Crystal	Symmetry	System	Method	Result
monoclinic hafnium oxide	-	(Zr_Hf–Si_Hf) defect complex, charge -1, spin 1/2, about C1 symmetry, nucleus: Si with 3 O at 1.67 to 1.70 Å, part of the defect and with the most spin	r2SCAN on HSE06 geometries	integrated spin magnetization in the atom's Voronoi volume 0.611 electrons
4H-SiC	P63mc	B on C's site next to Cl on C's site, 4H polytype, charge +1, spin 1/2, on the hexagonal site of C and the quasi-cubic site of C, about Cs symmetry, nucleus: Si with 3 C at 1.83 to 1.84 Å, 1 Cl at 2.49 Å and 3 Si at 2.61 to 2.62 Å, with the most spin	HSE06	integrated spin magnetization in the atom's Voronoi volume 0.338 electrons; site-projected net spin of s character (PAW sphere) 0.020 electrons; PAW-sphere p spin population of the atom 0.140 electrons; d-projected spin magnetization within the atom's PAW sphere 0.016 electrons